Calculated properties

We ran r²SCAN on Zr4C3O (C2/m) and found that its G is 162 GPa and its Young's modulus of elasticity is 392 GPa.

We ran r2SCAN+rVV10 on ZnScGaO4 (P4322) and found that its bulk modulus is 183 GPa.